Relaxed structures from a DFT study of Al on Si's site next to P on Si's site in ZrSiO4 (I41/amd)

They can include metastable forms and reference structures, such as a clean host or a free molecule. Learned potentials proposed many of the starting structures, and made any amorphous part.

A periodic cell (AlO120PSi28Zr30, charge +1, net moment 1 μB), relaxed in HSE06:
180
Lattice="-9.9233 3.3078 -8.9489 3.3078 9.9233 8.9489 9.9233 -3.3078 -8.9489" pbc="T T T"
O -0.032 1.217 -15.967
O 1.193 3.3 -14.494
O 1.213 0.005 -13.828
Zr 3.316 0.02 -13.423
Si -0.012 3.306 -13.408
O -3.307 2.002 -13.145
O 3.306 2.103 -13
O -0.022 2.083 -12.345
O -0.011 4.525 -12.344
Zr 0.045 0.003 -11.913
Al -3.308 3.144 -11.882
Si 3.303 3.317 -11.926
O 2.1 0.005 -11.509
O 4.528 0.007 -11.515
O 2.089 6.618 -11.519
O 2.094 3.309 -10.851
O 4.525 3.316 -10.86
O -4.574 3.286 -10.752
O -2.041 3.289 -10.752
Si 3.319 0.003 -10.435
Zr -6.599 3.315 -10.406
Zr -0.015 3.308 -10.404
Si 3.297 6.614 -10.438
O 6.616 -1.226 -10.034
O 0.017 1.203 -10.016
O 6.62 1.21 -10.028
O 0 5.4 -10.019
O -3.306 1.157 -9.442
O 3.312 1.215 -9.36
O -3.309 5.421 -9.365
O 3.307 5.401 -9.364
O 3.306 7.827 -9.364
Si 6.617 -0.011 -8.967
Zr 3.307 3.311 -8.95
Zr -3.307 3.362 -8.96
Si -0.004 6.613 -8.948
O -7.84 3.32 -8.514
O -5.402 3.316 -8.484
O -1.214 3.3 -8.481
O 1.222 3.303 -8.516
O 5.404 3.306 -8.536
O 1.212 -0.01 -7.862
O 5.402 -0.016 -7.888
O 7.833 -0.016 -7.888
O -1.218 6.611 -7.873
O 1.212 6.613 -7.874
O 5.407 6.622 -7.866
Zr 3.306 0.007 -7.457
Si 6.618 3.302 -7.463
Zr -3.31 6.628 -7.452
Zr 3.302 6.615 -7.454
Si -6.628 3.324 -7.44
Si 0.014 3.298 -7.437
O -3.308 2.089 -7.066
O 3.31 2.091 -7.037
O -3.306 4.533 -7.038
O 3.313 4.524 -7.035
O 3.305 8.709 -7.031
O 6.615 -2.13 -6.462
O 0.021 2.081 -6.367
O 6.619 2.097 -6.384
O -6.633 4.537 -6.365
O 0.02 4.514 -6.365
O 6.618 4.541 -6.401
O -0.002 8.687 -6.403
Zr 6.617 -0.062 -6.028
Zr 0.015 -0.004 -5.954
Si -3.303 3.305 -5.98
Si 3.311 3.306 -5.966
Zr -6.619 6.625 -5.956
Zr -0.002 6.593 -5.964
Zr 6.605 6.651 -5.976
Si 3.302 9.918 -5.952
O 2.118 -0.009 -5.544
O 4.561 0.044 -5.514
O 8.674 0.039 -5.517
O -4.525 6.629 -5.543
O -2.093 6.623 -5.546
O 2.09 6.617 -5.544
O 4.522 6.623 -5.543
O -4.519 3.302 -4.905
O -2.089 3.295 -4.904
O 2.104 3.304 -4.883
O 4.535 3.305 -4.899
O 8.698 3.314 -4.914
O -2.099 9.906 -4.866
O 2.093 9.902 -4.863
Zr -0.002 9.91 -4.561
Si 3.323 0.001 -4.458
Zr 0.005 3.299 -4.47
Zr 6.614 3.421 -4.511
Si -3.308 6.622 -4.472
Si 3.304 6.62 -4.471
O 0.011 1.206 -4.056
O 6.615 1.236 -4.08
O -0.004 5.396 -4.055
O 6.611 5.442 -4.067
O -6.626 7.837 -4.056
O 6.612 7.857 -4.059
O -0.001 7.837 -4.045
O -3.308 1.213 -3.409
O 3.319 1.216 -3.388
O -3.307 5.402 -3.404
O 3.313 5.402 -3.4
O 9.913 5.394 -3.409
O -3.303 7.837 -3.393
O 3.299 7.836 -3.394
Zr -3.304 3.307 -2.995
Zr 3.304 3.305 -2.977
Zr 9.925 3.299 -2.983
Si -0.002 6.611 -2.986
Si 6.611 6.653 -2.981
Zr -3.356 9.928 -2.967
O -1.215 3.296 -2.567
O 1.215 3.302 -2.561
O 5.406 3.308 -2.588
O 7.821 3.303 -2.593
O -5.409 9.921 -2.566
O -1.176 9.93 -2.478
O 1.175 9.928 -2.478
O 1.215 -0.011 -1.904
O -1.213 6.606 -1.906
O 1.21 6.605 -1.907
O 5.396 6.632 -1.912
O 7.827 6.63 -1.92
Si -0.002 3.289 -1.493
Si 6.615 3.316 -1.505
Zr -3.314 6.611 -1.493
Zr 3.308 6.612 -1.492
Zr 9.924 6.605 -1.512
P -0.001 9.915 -1.493
O 3.306 2.104 -1.065
O 3.309 4.528 -1.07
O 9.914 4.512 -1.085
O -3.309 8.709 -1.072
O 3.308 8.706 -1.071
O -3.326 11.132 -1.072
O -0.001 8.736 -0.511
O 0.001 2.084 -0.411
O -0.003 4.509 -0.418
O 6.612 4.532 -0.433
O 6.614 8.71 -0.415
Si 3.307 3.316 0.008
Zr -0.003 6.563 -0.019
Zr 6.613 6.618 -0.002
Si -3.307 9.923 0.003
Si 3.307 9.916 0.009
Zr -6.613 13.222 -0.005
O -2.087 6.62 0.412
O 2.084 6.62 0.413
O 4.52 6.619 0.42
O 8.702 6.577 0.385
O 11.141 6.574 0.385
O 2.087 3.315 1.079
O 4.519 3.317 1.083
O -2.076 9.934 1.061
O 2.077 9.92 1.066
Si 9.922 6.567 1.441
Zr 0.005 3.296 1.497
Si 3.301 6.618 1.488
Zr 0.003 9.927 1.53
O -0.004 5.397 1.897
O 6.616 5.41 1.911
O -0.005 7.83 1.871
O 6.643 7.839 1.925
O 3.296 5.406 2.564
O 3.3 7.833 2.562
O -3.322 12.028 2.576
Si -0.006 6.62 2.963
Si 6.617 6.619 2.993
O -1.213 9.924 3.394
O 1.211 9.917 3.396
O 1.204 6.624 4.043
O 5.395 6.62 4.061
Zr 3.295 6.617 4.464
Si -0.002 9.921 4.475
O 3.314 8.704 4.887
O 6.639 8.698 5.549
Si 3.315 9.916 5.968
O 2.091 9.917 7.028

A periodic cell (AlO120PSi28Zr30), relaxed in HSE06:
180
Lattice="-9.9233 3.3078 -8.9489 3.3078 9.9233 8.9489 9.9233 -3.3078 -8.9489" pbc="T T T"
O -0.009 1.206 -15.977
O 1.217 3.303 -14.486
O 1.216 -0.002 -13.828
Zr 3.318 -0.001 -13.424
Si -0.004 3.303 -13.416
O -3.309 2.025 -13.102
O 3.308 2.092 -13.002
O -0.01 4.524 -12.352
O -0.015 2.083 -12.344
Zr 0.044 0.006 -11.914
Al -3.308 3.306 -11.939
Si 3.299 3.31 -11.931
O 2.101 -0.003 -11.51
O 4.528 0 -11.516
O 2.086 6.618 -11.522
O 2.091 3.307 -10.856
O 4.522 3.312 -10.868
O -4.564 3.312 -10.752
O -2.051 3.311 -10.752
Si 3.32 -0.001 -10.435
Zr -6.581 3.315 -10.41
Zr -0.035 3.313 -10.41
Si 3.293 6.615 -10.44
O 6.617 -1.215 -10.028
O 0.014 1.204 -10.017
O 6.619 1.216 -10.027
O 0.005 5.405 -10.018
O -3.308 1.159 -9.438
O 3.311 1.215 -9.367
O -3.308 5.428 -9.355
O 3.302 5.402 -9.369
O 3.304 7.827 -9.365
Si 6.617 -0.001 -8.951
Zr 3.299 3.308 -8.957
Zr -3.308 3.36 -8.982
Si -0.001 6.619 -8.948
O 5.4 3.329 -8.556
O -7.836 3.306 -8.513
O -5.401 3.303 -8.482
O -1.216 3.303 -8.481
O 1.218 3.308 -8.518
O 1.21 -0.007 -7.863
O 5.396 -0.001 -7.886
O 7.839 0 -7.887
O -1.215 6.618 -7.872
O 1.214 6.619 -7.873
O 5.405 6.613 -7.867
Si 6.616 3.327 -7.486
Zr -3.309 6.623 -7.454
Zr 3.305 6.614 -7.454
Zr 3.316 0.001 -7.45
Si -6.626 3.304 -7.437
Si 0.011 3.306 -7.438
O -3.305 2.086 -7.064
O 3.306 2.094 -7.043
O -3.306 4.533 -7.036
O 3.304 4.526 -7.042
O 3.302 8.703 -7.028
O 6.617 -2.104 -6.437
O 0.016 2.088 -6.368
O 6.618 2.1 -6.445
O -6.629 4.521 -6.366
O 0.016 4.524 -6.367
O 6.617 4.534 -6.405
O 0 8.707 -6.402
Zr 0.012 0 -5.956
Zr 6.616 0.009 -5.956
Si -3.303 3.303 -5.982
Si 3.305 3.31 -5.969
Zr -6.619 6.615 -5.961
Zr 0 6.615 -5.963
Zr 6.605 6.608 -5.953
Si 3.306 9.915 -5.952
O 4.511 -0.004 -5.559
O 8.721 -0.007 -5.559
O 2.091 -0.005 -5.535
O -4.524 6.624 -5.544
O -2.092 6.624 -5.545
O 2.089 6.619 -5.543
O 4.517 6.618 -5.543
O -4.517 3.297 -4.904
O -2.09 3.298 -4.903
O 2.094 3.306 -4.89
O 4.519 3.317 -4.899
O 8.712 3.328 -4.914
O -2.103 9.914 -4.863
O 2.099 9.91 -4.861
Zr -0.001 9.963 -4.553
Si 3.313 -0.004 -4.466
Zr 0.006 3.307 -4.47
Zr 6.614 3.27 -4.509
Si -3.308 6.622 -4.474
Si 3.303 6.619 -4.469
O 6.617 1.255 -4.172
O 0.001 1.211 -4.054
O 0 5.408 -4.058
O 6.613 5.403 -4.064
O -6.622 7.833 -4.058
O 6.615 7.833 -4.052
O 0.002 7.852 -4.05
O -3.307 1.216 -3.404
O 3.318 1.214 -3.398
O -3.307 5.402 -3.407
O 3.304 5.404 -3.396
O 9.923 5.398 -3.403
O -3.306 7.838 -3.397
O 3.303 7.836 -3.394
Zr -3.303 3.307 -2.988
Zr 3.316 3.301 -2.984
Zr 9.911 3.3 -2.989
Si 0.001 6.627 -2.992
Si 6.614 6.61 -2.986
Zr -3.354 9.932 -2.966
O -1.214 3.304 -2.566
O 1.217 3.305 -2.564
O 5.396 3.305 -2.565
O 7.831 3.303 -2.57
O -5.411 9.923 -2.566
O -1.178 9.931 -2.476
O 1.178 9.931 -2.475
O 1.216 -0.007 -1.905
O -1.212 6.613 -1.915
O 1.212 6.615 -1.909
O 5.399 6.617 -1.91
O 7.829 6.616 -1.915
Si 0.002 3.294 -1.494
Si 6.615 3.321 -1.501
Zr -3.316 6.614 -1.501
Zr 3.313 6.61 -1.492
Zr 9.924 6.612 -1.501
P 0 9.923 -1.495
O 3.299 2.1 -1.065
O 3.304 4.527 -1.068
O 9.92 4.521 -1.079
O -3.311 8.714 -1.079
O 3.311 8.707 -1.071
O -3.322 11.132 -1.069
O 0.001 8.741 -0.514
O 0.001 2.087 -0.414
O 0.001 4.515 -0.423
O 6.613 4.534 -0.423
O 6.615 8.707 -0.416
Si 3.303 3.313 0.007
Zr -0.002 6.567 -0.025
Zr 6.615 6.617 -0.001
Si -3.307 9.921 0.006
Si 3.308 9.918 0.009
Zr -6.608 13.225 -0.005
O -2.087 6.642 0.392
O 2.086 6.621 0.412
O 4.52 6.617 0.419
O 8.706 6.599 0.395
O 11.143 6.596 0.394
O 2.087 3.311 1.081
O 4.519 3.312 1.08
O -2.074 9.923 1.061
O 2.076 9.922 1.065
Zr -0.006 3.293 1.504
Si 3.302 6.617 1.488
Si 9.925 6.601 1.457
Zr 0 9.93 1.53
O -0.002 5.403 1.893
O 6.619 5.404 1.917
O 0.002 7.833 1.866
O 6.622 7.828 1.917
O 3.301 5.403 2.562
O 3.3 7.833 2.561
O -3.321 12.01 2.582
Si -0.001 6.625 2.961
Si 6.614 6.616 2.994
O -1.209 9.923 3.397
O 1.211 9.92 3.399
O 1.212 6.625 4.037
O 5.392 6.619 4.062
Zr 3.292 6.615 4.465
Si 0 9.921 4.48
O 3.309 8.706 4.89
O 6.631 8.699 5.552
Si 3.315 9.919 5.97
O 2.092 9.92 7.032

A periodic cell (AlO120PSi28Zr30, charge -2), relaxed in HSE06:
180
Lattice="-9.9233 3.3078 -8.9489 3.3078 9.9233 8.9489 9.9233 -3.3078 -8.9489" pbc="T T T"
O 0.002 1.209 -15.999
Si 0.008 -0.002 -14.923
O 1.226 3.304 -14.486
O 1.224 0.01 -13.85
Zr 3.3 0.004 -13.402
Si -0.001 3.309 -13.423
O -3.302 2.005 -13.188
O 3.302 2.093 -12.993
O -0.009 4.526 -12.354
O 0.001 2.1 -12.343
Zr -0.021 0.008 -11.939
Si 3.301 3.311 -11.928
O 2.081 0 -11.513
O 4.513 -0.003 -11.493
O 2.102 6.613 -11.519
O 2.083 3.319 -10.858
O 4.517 3.303 -10.854
O -4.487 3.401 -10.862
O -2.126 3.401 -10.862
Si 3.291 -0.022 -10.429
Zr -6.593 3.322 -10.446
Zr -0.02 3.318 -10.444
Si 3.312 6.614 -10.449
O 6.615 -1.231 -10.012
O -0.002 1.226 -10.018
O 6.615 1.201 -10.006
O -0.048 5.396 -10.021
O 3.289 1.208 -9.374
O 3.32 5.397 -9.377
O 3.32 7.83 -9.375
O -3.304 1.229 -9.341
O -3.312 5.352 -9.09
Si 0.003 0.004 -8.953
Zr 3.303 3.298 -8.955
Si -0.003 6.614 -8.95
Si 6.616 -0.018 -8.924
Zr -3.306 3.315 -8.804
O -7.827 3.322 -8.533
O -5.404 3.28 -8.51
O -1.212 3.279 -8.508
O 1.209 3.324 -8.537
O 5.401 3.284 -8.526
O 1.213 0.001 -7.875
O 5.384 -0.014 -7.886
O 7.85 -0.017 -7.887
O 1.232 6.596 -7.9
O 5.401 6.625 -7.882
O -1.19 6.626 -7.848
Zr 3.323 -0.025 -7.467
Zr 3.301 6.614 -7.471
Si -6.624 3.31 -7.448
Si 0.01 3.309 -7.445
Si 6.616 3.27 -7.442
Zr -3.308 6.617 -7.449
O 3.271 2.088 -7.067
O 3.29 4.522 -7.066
O -3.307 2.069 -6.981
O 3.322 8.708 -7.05
O -3.31 4.494 -6.907
O 6.612 -2.122 -6.514
O 0.013 2.089 -6.379
O 6.618 2.08 -6.354
O -6.607 4.522 -6.374
O -0.005 4.52 -6.371
O 6.615 4.531 -6.414
O 0.011 8.676 -6.417
Zr 0.013 0.001 -5.969
Si 3.289 3.302 -5.997
Zr -6.616 6.621 -5.968
Zr -0.009 6.632 -5.95
Zr 6.613 6.626 -5.977
Zr 6.615 -0.115 -5.865
Si -3.306 3.268 -5.885
O 4.501 0.01 -5.565
O 8.735 0.012 -5.567
O 2.093 6.624 -5.566
O 4.516 6.622 -5.559
O 2.086 -0.006 -5.535
O -4.54 6.616 -5.515
O -2.093 6.61 -5.519
O 4.518 3.312 -4.963
O 8.716 3.315 -4.964
O 2.087 3.31 -4.911
O -2.114 9.922 -4.883
O 2.111 9.915 -4.902
O -4.53 3.262 -4.834
O -2.084 3.259 -4.833
Si 3.315 0.002 -4.472
Zr 0.013 3.31 -4.455
Zr 6.617 3.375 -4.495
Si -3.314 6.609 -4.459
Si 3.299 6.633 -4.486
Zr -0.001 10.037 -4.508
O 0.012 1.214 -4.057
O 6.617 1.174 -4.07
O 6.608 5.454 -4.122
O -6.616 7.834 -4.05
O 0.001 7.819 -4.062
O 0.001 5.386 -4.037
O 6.603 7.851 -4.048
O -3.308 1.212 -3.398
O 3.322 1.221 -3.403
O -3.312 5.39 -3.384
O 3.268 5.424 -3.414
O 9.965 5.411 -3.417
O -3.316 7.823 -3.382
O 3.312 7.844 -3.41
Si 0.016 0.002 -2.985
Zr 3.356 3.334 -3.018
Zr 9.879 3.324 -3.017
Si -0.003 6.624 -2.988
Si 6.608 6.619 -2.992
Zr -3.289 9.927 -2.985
Zr -3.309 3.295 -2.939
O 5.33 3.476 -2.694
O 7.901 3.474 -2.696
O 1.218 3.3 -2.567
O -5.388 9.926 -2.562
O 1.228 9.943 -2.55
P 6.617 0.989 -2.512
O -1.215 3.301 -2.542
O -1.227 9.942 -2.547
O 1.232 0.006 -1.912
O -1.218 6.613 -1.906
O 1.21 6.626 -1.905
O 5.39 6.595 -1.927
O 7.832 6.597 -1.939
Al 6.615 3.156 -1.523
Si 0.013 3.307 -1.489
Zr -3.308 6.607 -1.478
Zr 3.308 6.615 -1.496
Zr 9.921 6.593 -1.511
Si 0.001 9.963 -1.498
O 3.354 2.101 -1.068
O 3.283 4.539 -1.065
O 9.945 4.516 -1.081
O -3.307 8.705 -1.064
O 3.309 8.713 -1.077
O -3.301 11.147 -1.071
O 0.013 2.089 -0.42
O 0.01 4.526 -0.424
O -0.004 8.727 -0.432
O 6.599 8.685 -0.421
O 6.609 4.506 -0.346
Zr 0.004 0.001 -0.01
Si 3.307 3.319 0.002
Zr 6.613 6.509 -0.004
Zr 0.003 6.622 -0.017
Si -3.305 9.928 -0.003
O -2.093 6.598 0.423
O 2.091 6.631 0.414
O 4.514 6.612 0.414
O 8.712 6.553 0.371
O 11.151 6.563 0.377
O 2.081 3.296 1.067
O 4.493 3.331 1.107
O -2.091 9.933 1.072
O 2.095 9.926 1.069
Si 9.927 6.553 1.439
Zr -0.012 3.31 1.49
Si 3.305 6.619 1.489
Zr 0.006 9.913 1.478
O 0.036 5.404 1.882
O 6.603 5.403 1.945
O 0.022 7.835 1.882
O 6.613 7.828 1.912
O 3.296 5.408 2.567
O 3.309 7.836 2.561
O -3.318 12.019 2.572
Si 0.022 6.616 2.953
Si 6.603 6.627 2.992
O -1.208 9.921 3.396
O 1.226 9.928 3.394
O 1.226 6.622 4.035
O 5.387 6.631 4.065
Zr 3.304 6.618 4.483
Si 0.011 9.931 4.464
O 3.316 8.709 4.893
O 6.619 8.718 5.56
O 2.108 9.93 7.031

A periodic cell (AlO120PSi28Zr30, charge +1, net moment 1 μB), relaxed in DD-r2SCAN (25.7% exact exchange):
180
Lattice="-9.8774 3.2925 -8.9279 3.2925 9.8774 8.9279 9.8774 -3.2925 -8.9279" pbc="T T T"
O -0.032 1.211 -15.925
O 1.189 3.285 -14.454
O 1.208 0.004 -13.8
Zr 3.3 0.021 -13.391
Si -0.014 3.291 -13.378
O -3.292 1.992 -13.111
O 3.291 2.092 -12.964
O -0.023 2.072 -12.322
O -0.014 4.504 -12.32
Zr 0.042 0.002 -11.886
Al -3.292 3.119 -11.85
Si 3.288 3.302 -11.897
O 2.089 0.005 -11.477
O 4.508 0.007 -11.482
O 2.078 6.587 -11.486
O 2.083 3.293 -10.831
O 4.505 3.301 -10.839
O -4.553 3.267 -10.731
O -2.031 3.27 -10.731
Si 3.304 0.003 -10.41
Zr -6.57 3.299 -10.382
Zr -0.013 3.292 -10.379
Si 3.283 6.583 -10.413
O 6.585 -1.222 -10.006
O 0.017 1.198 -9.987
O 6.59 1.205 -10
O -0.001 5.373 -9.99
O -3.291 1.152 -9.424
O 3.297 1.21 -9.343
O -3.294 5.394 -9.348
O 3.293 5.375 -9.347
O 3.292 7.791 -9.347
Si 6.587 -0.012 -8.946
Zr -3.291 3.344 -8.939
Zr 3.292 3.295 -8.928
Si -0.003 6.582 -8.927
O -7.804 3.305 -8.488
O -5.375 3.301 -8.459
O -1.209 3.284 -8.455
O 1.218 3.287 -8.49
O 5.378 3.289 -8.509
O 5.376 -0.016 -7.875
O 7.798 -0.017 -7.875
O -1.213 6.579 -7.859
O 1.208 6.581 -7.861
O 5.382 6.591 -7.852
O 1.207 -0.011 -7.849
Zr 3.29 0.007 -7.439
Si -6.597 3.31 -7.423
Si 0.014 3.282 -7.419
Si 6.588 3.285 -7.443
Zr -3.295 6.597 -7.435
Zr 3.287 6.584 -7.436
O -3.293 2.078 -7.044
O 3.295 2.08 -7.015
O -3.29 4.513 -7.016
O 3.298 4.504 -7.013
O 3.29 8.666 -7.009
O 6.584 -2.121 -6.452
O 0.021 2.069 -6.357
O 6.588 2.084 -6.371
O -6.602 4.517 -6.356
O 0.02 4.493 -6.355
O 6.588 4.52 -6.39
O -0.002 8.644 -6.393
Zr 6.586 -0.064 -6.017
Si -3.288 3.289 -5.966
Si 3.296 3.29 -5.951
Zr 6.574 6.622 -5.962
Zr 0.015 -0.005 -5.94
Zr -6.589 6.594 -5.942
Zr -0.002 6.561 -5.95
Si 3.287 9.872 -5.937
O 2.106 -0.009 -5.526
O 4.541 0.045 -5.498
O 8.632 0.04 -5.5
O -4.506 6.598 -5.524
O -2.082 6.593 -5.527
O 2.079 6.586 -5.526
O 4.502 6.592 -5.524
O -4.499 3.287 -4.898
O -2.078 3.28 -4.898
O 2.093 3.289 -4.876
O 4.516 3.288 -4.892
O 8.655 3.297 -4.907
O -2.088 9.859 -4.859
O 2.082 9.855 -4.856
Zr 0.006 3.283 -4.459
Zr 6.584 3.412 -4.498
Si -3.293 6.592 -4.461
Si 3.289 6.589 -4.46
Zr -0.002 9.861 -4.55
Si 3.309 0.001 -4.449
O 6.585 1.234 -4.056
O 6.581 5.42 -4.052
O 0.01 1.201 -4.041
O -0.004 5.37 -4.04
O -6.595 7.802 -4.041
O -0.002 7.801 -4.029
O 6.581 7.824 -4.045
O -3.293 1.209 -3.406
O 3.307 1.211 -3.385
O -3.292 5.376 -3.401
O 3.298 5.376 -3.396
O 9.867 5.367 -3.406
O -3.287 7.801 -3.39
O 3.283 7.8 -3.391
Zr -3.289 3.291 -2.988
Zr 3.289 3.29 -2.969
Zr 9.878 3.283 -2.975
Si -0.003 6.58 -2.978
Si 6.58 6.625 -2.973
Zr -3.338 9.881 -2.96
O -1.211 3.28 -2.555
O 5.38 3.295 -2.577
O 7.786 3.29 -2.582
O -5.383 9.874 -2.555
O 1.21 3.286 -2.549
O -1.172 9.883 -2.467
O 1.17 9.882 -2.466
O 1.211 -0.011 -1.905
O -1.209 6.576 -1.906
O 1.206 6.574 -1.907
O 5.37 6.602 -1.912
O 7.792 6.601 -1.92
Si -0.002 3.274 -1.489
Si 6.584 3.301 -1.501
Zr -3.299 6.58 -1.489
Zr 3.293 6.582 -1.488
Zr 9.879 6.574 -1.508
P -0.001 9.868 -1.489
O 3.291 2.093 -1.057
O 3.293 4.508 -1.062
O 9.868 4.492 -1.076
O -3.292 8.667 -1.064
O 3.292 8.664 -1.064
O -3.31 11.081 -1.065
O -0.002 8.693 -0.514
O 0.001 2.073 -0.414
O -0.004 4.488 -0.422
O 6.582 4.512 -0.436
O 6.584 8.669 -0.419
Si 3.291 3.3 0.008
Zr -0.003 6.534 -0.018
Zr 6.582 6.588 -0.001
Si -3.292 9.876 0.003
Si 3.292 9.87 0.009
Zr -6.583 13.161 -0.004
O 8.661 6.545 0.389
O 11.091 6.542 0.389
O -2.077 6.587 0.418
O 2.073 6.59 0.418
O 4.5 6.588 0.425
O 2.076 3.299 1.072
O 4.499 3.301 1.076
O -2.065 9.887 1.053
O 2.066 9.874 1.058
Si 9.876 6.535 1.438
Zr 0.005 3.281 1.495
Si 3.285 6.588 1.485
Zr 0.003 9.88 1.527
O -0.003 5.371 1.898
O 6.585 5.383 1.912
O -0.006 7.794 1.874
O 6.613 7.804 1.926
O 3.28 5.379 2.554
O 3.285 7.798 2.551
O -3.306 11.972 2.565
Si -0.006 6.588 2.958
Si 6.586 6.587 2.986
O -1.209 9.878 3.392
O 1.206 9.871 3.394
O 1.198 6.593 4.03
O 5.369 6.589 4.047
Zr 3.279 6.586 4.455
Si -0.002 9.874 4.465
O 3.299 8.663 4.882
O 6.609 8.656 5.53
Si 3.3 9.869 5.954
O 2.081 9.871 7.007

A periodic cell (AlO120PSi28Zr30), relaxed in DD-r2SCAN (25.7% exact exchange):
180
Lattice="-9.8774 3.2925 -8.9279 3.2925 9.8774 8.9279 9.8774 -3.2925 -8.9279" pbc="T T T"
O -0.009 1.201 -15.934
O 1.213 3.288 -14.447
O 1.212 -0.002 -13.8
Zr 3.303 -0.001 -13.392
Si -0.003 3.288 -13.384
O -3.293 2.015 -13.064
O 3.293 2.081 -12.966
O -0.014 2.073 -12.321
O -0.009 4.504 -12.328
Zr 0.041 0.006 -11.886
Al -3.292 3.291 -11.91
Si 3.284 3.295 -11.903
O 2.09 -0.003 -11.478
O 4.508 0.001 -11.483
O 2.076 6.587 -11.489
O 2.08 3.292 -10.836
O 4.503 3.297 -10.847
O -4.544 3.296 -10.732
O -2.041 3.294 -10.732
Si 3.304 0 -10.411
Zr -6.552 3.299 -10.386
Zr -0.032 3.297 -10.386
Si 3.278 6.585 -10.416
O 6.587 -1.21 -9.999
O 0.014 1.2 -9.988
O 6.589 1.212 -9.998
O 0.006 5.379 -9.989
O -3.293 1.154 -9.421
O 3.295 1.211 -9.35
O 3.287 5.376 -9.352
O -3.292 5.402 -9.338
O 3.289 7.792 -9.348
Zr -3.292 3.342 -8.962
Si 6.587 -0.001 -8.929
Zr 3.284 3.293 -8.935
Si 0 6.589 -8.927
O -7.801 3.29 -8.488
O -5.374 3.287 -8.457
O -1.212 3.287 -8.457
O 1.214 3.292 -8.493
O 5.374 3.314 -8.53
O 5.37 -0.001 -7.873
O 7.804 0 -7.873
O -1.21 6.588 -7.858
O 1.21 6.589 -7.859
O 5.379 6.583 -7.854
O 1.205 -0.007 -7.849
Si 6.586 3.311 -7.467
Zr 3.301 0.001 -7.432
Si -6.595 3.289 -7.419
Si 0.01 3.291 -7.42
Zr -3.294 6.592 -7.437
Zr 3.29 6.583 -7.437
O -3.29 2.076 -7.042
O 3.291 2.084 -7.021
O -3.291 4.513 -7.015
O 3.288 4.506 -7.02
O 3.287 8.662 -7.006
O 6.587 -2.092 -6.426
O 0.015 2.077 -6.358
O 6.588 2.089 -6.434
O -6.598 4.502 -6.356
O 0.016 4.504 -6.358
O 6.587 4.514 -6.395
O 0 8.665 -6.392
Si -3.287 3.289 -5.968
Si 3.289 3.295 -5.955
Zr 0.011 0 -5.942
Zr 6.585 0.009 -5.941
Zr -6.588 6.585 -5.947
Zr 0 6.585 -5.95
Zr 6.575 6.578 -5.939
Si 3.291 9.87 -5.938
O 2.08 -0.005 -5.517
O 4.491 -0.004 -5.541
O 8.68 -0.007 -5.541
O -4.504 6.594 -5.526
O -2.08 6.594 -5.527
O 2.079 6.589 -5.525
O 4.498 6.588 -5.524
O -4.497 3.282 -4.897
O -2.079 3.283 -4.896
O 2.083 3.291 -4.883
O 4.499 3.303 -4.893
O 8.671 3.314 -4.907
O -2.093 9.867 -4.856
O 2.089 9.864 -4.854
Si 3.298 -0.003 -4.456
Zr 0.005 3.292 -4.459
Zr 6.583 3.257 -4.497
Si -3.292 6.592 -4.464
Si 3.288 6.588 -4.458
Zr -0.001 9.914 -4.54
O 6.587 1.251 -4.156
O 0.001 1.207 -4.039
O 0 5.382 -4.043
O 6.582 5.377 -4.049
O -6.591 7.798 -4.043
O 0.002 7.818 -4.034
O 6.584 7.798 -4.037
O -3.292 1.211 -3.401
O 3.302 1.21 -3.395
O -3.291 5.376 -3.404
O 3.288 5.378 -3.393
O 9.878 5.372 -3.399
O -3.29 7.803 -3.394
O 3.287 7.801 -3.391
Zr -3.288 3.292 -2.981
Zr 3.3 3.286 -2.976
Zr 9.865 3.285 -2.981
Si 0.001 6.597 -2.984
Si 6.584 6.58 -2.979
Zr -3.336 9.886 -2.96
O -1.209 3.289 -2.555
O 1.212 3.29 -2.553
O 5.37 3.29 -2.554
O 7.796 3.289 -2.558
O -5.384 9.877 -2.554
O -1.173 9.884 -2.465
O 1.174 9.885 -2.464
O 1.212 -0.007 -1.905
O -1.208 6.584 -1.915
O 1.207 6.586 -1.91
O 5.373 6.587 -1.91
O 7.794 6.586 -1.915
Si 0.002 3.28 -1.49
Si 6.584 3.305 -1.496
Zr -3.3 6.584 -1.497
Zr 3.297 6.579 -1.489
Zr 9.879 6.582 -1.497
P 0 9.877 -1.491
O 3.283 2.09 -1.057
O 3.289 4.508 -1.06
O 9.874 4.502 -1.07
O -3.295 8.672 -1.071
O 3.294 8.665 -1.063
O -3.306 11.082 -1.062
O 0.001 8.699 -0.517
O 0.002 2.077 -0.418
O 0.001 4.496 -0.427
O 6.583 4.515 -0.427
O 6.585 8.666 -0.42
Si 3.288 3.298 0.007
Zr -0.002 6.539 -0.023
Zr 6.585 6.587 -0.001
Si -3.292 9.876 0.006
Si 3.293 9.873 0.009
Zr -6.577 13.165 -0.004
O -2.076 6.612 0.397
O 2.076 6.591 0.417
O 4.5 6.586 0.423
O 8.665 6.569 0.4
O 11.093 6.566 0.399
O 2.077 3.296 1.073
O 4.499 3.297 1.073
O -2.063 9.877 1.053
O 2.065 9.876 1.056
Zr -0.006 3.279 1.501
Si 3.287 6.587 1.485
Si 9.88 6.571 1.455
Zr 0 9.884 1.526
O -0.002 5.378 1.894
O 6.589 5.378 1.918
O 0.002 7.798 1.867
O 6.592 7.793 1.918
O 3.286 5.378 2.552
O 3.285 7.798 2.55
O -3.305 11.953 2.571
Si -0.001 6.594 2.955
Si 6.584 6.586 2.987
O -1.204 9.877 3.395
O 1.207 9.874 3.396
O 1.208 6.595 4.022
O 5.367 6.588 4.048
Zr 3.278 6.585 4.456
Si 0.001 9.876 4.47
O 3.294 8.665 4.884
O 6.6 8.658 5.534
Si 3.3 9.874 5.956
O 2.082 9.875 7.011
